[r²SCAN+rVV10 with HSE06 band edges] bilayer with HfNBr on top of GaGeTe: band offset CBM(top layer) − CBM(bottom layer) = -0.355 eV
[r²SCAN+rVV10 with HSE06 band edges] MgAl2Se4 on BiOBr: band offset CBM(top layer) − CBM(bottom layer) = 1.63 eV